Simulation summary

Within vdW-DF-cx, SrLaGaO4 (I4mm) is found to have a harmonic mean of the directional hole effective masses of 2.314 m_e.
Within LAK, orthorhombic yttrium monoaluminate (#74) (uniaxially strained by +1.5% along [001], zero transverse strain) is found to have a harmonic mean of the directional hole effective masses of 1.024 m_e.
orthorhombic Ba₃Ti₂SnO₉ (#25) was studied in PBE, where its harmonic mean of the directional hole effective masses equals 1.130 m_e.
Within r2SCAN, Y2ScGaN4 (R-3m) is found to have a harmonic mean of the directional hole effective masses of 0.605 m_e.
Within r2SCAN, cubic Rb₂KAlF₆ (#225) (remark: doubtful) is found to have a harmonic mean of the directional hole effective masses of 6.637 m_e.
Within BLYP, HfSi2O6 (C222) (remark: doubtful) is found to have a harmonic mean of the directional hole effective masses of 2.012 m_e.
LaAlSc2O6 (P3m1) was studied in PBEsol, where its harmonic mean of the directional hole effective masses equals 1.348 m_e.
rhombohedral YAlN₂ (#166) was studied in PBEsol, where its harmonic mean of the directional hole effective masses equals 0.444 m_e, its arithmetic mean of the Voigt and Reuss shear moduli equals 101.0 GPa, its Hill-averaged Young's modulus equals 259.0 GPa, its elastic stiffness coefficient c11 equals 350.0 GPa and its elastic stiffness coefficient c12 equals 138.6 GPa.
Within AM05, cubic LiPb₂O₆I (#225) (remark: doubtful) is found to have a harmonic mean of the directional hole effective masses of 1.794 m_e.
tetragonal SrTiN₂ (#129) (at 5 GPa) was studied in r2SCAN (remark: doubtful), where its harmonic mean of the directional hole effective masses equals 0.415 m_e.
rhombohedral Zn₅S₃Se₂ (#160) (at 2 GPa) was studied in r²SCAN+D3(BJ)-ATM, where its harmonic mean of the directional hole effective masses equals 0.391 m_e.
Within LDA, trigonal MgHgZn₆S₈ (#156) is found to have a harmonic mean of the directional hole effective masses of 0.494 m_e.
Within AM05, LiBiZr2O6 (P4/mmm) (remark: doubtful) is found to have a harmonic mean of the directional hole effective masses of 1.624 m_e.
Within PW91, tetragonal thallium tetrafluoroaluminate (#140) (-0.75% equibiaxial strain in (110)) (remark: doubtful) is found to have a harmonic mean of the directional hole effective masses of 1.305 m_e.
orthorhombic BaSrHfSnO₆ (#47) (uniaxially strained by +1.6% along [010], zero transverse strain) was studied in PBEsol (remark: doubtful), where its harmonic mean of the directional hole effective masses equals 1.150 m_e.
Within PBEsol, 2H-CuScO2 (P63/mmc) (-3% biaxial strain in the (0001) plane, other dimensions held) (remark: doubtful) is found to have a harmonic mean of the directional hole effective masses of 1.565 m_e and an average in-plane stress (tensile positive) of -9.949 GPa.
Within PBEsol, BiNbO4 (P-4m2) is found to have a harmonic mean of the directional hole effective masses of 0.737 m_e.
Within PBEsol, tetragonal CsRbF₂ (#123) (remark: doubtful) is found to have a harmonic mean of the directional hole effective masses of 1.638 m_e.
CsCd4P3 (R-3m) was studied in r2SCAN, where its harmonic mean of the directional hole effective masses equals 0.150 m_e, its arithmetic mean of the Voigt and Reuss shear moduli equals 24.15 GPa, its Hill-averaged Young's modulus equals 61.30 GPa, its elastic stiffness coefficient c11 equals 89.95 GPa and its elastic stiffness coefficient c12 equals 35.78 GPa.
cubic sodium antimony hexafluoride (#225) (uniaxially strained by +1.6% along [110], zero transverse strain) was studied in PBE (remark: doubtful), where its harmonic mean of the directional hole effective masses equals 5.504 m_e.
Within rVV10, orthorhombic AlB₂N₃ (#42) is found to have a harmonic mean of the directional hole effective masses of 1.149 m_e.
Within revTPSS, orthorhombic RbPbI₂Br (#47) (at 3 GPa) is found to have a harmonic mean of the directional hole effective masses of 0.315 m_e.
Within PBEsol, rhombohedral Li₂TaNbO₆ (#146) (+0.8% equibiaxial strain in (0001)) is found to have a harmonic mean of the directional hole effective masses of 2.117 m_e, a strain-induced change in total energy of 0.690 meV per atom and an average in-plane stress (tensile positive) of 1.777 GPa.
Within LDA, an ultrathin sheet of GeSSe (constrained to the SnSSe lattice) (remark: doubtful: the gap is so narrow that the bands may be inverted) is found to have a harmonic mean of the directional hole effective masses of 0.426 m_e.